{"compound": "Sc3HfO6", "space_group": "P21/m", "method": "r2SCAN", "average nearest-neighbor distance around Hf (CN = 8) [Å]": 2.275}
{"compound": "GeHf2NiSi", "space_group": "C2/m, monoclinic", "method": "r2SCAN", "average nearest-neighbor distance around Hf (CN = 8) [Å]": 2.815}